Simulation summary

Heusler DyPd2In / r2SCAN meta-GGA (remark: 4f levels left out) / theoretical E_g: 0.00 eV
MnScAlS4 (Imma) / HSE06 hybrid DFT / theoretical E_g: 1.28 eV
NH4PH2Se2 (Cmme) / r2SCAN+rVV10 / theoretical E_g: 2.25 eV
CuInI4 (I-4, tetragonal) / HSE06 hybrid DFT / theoretical E_g: 2.42 eV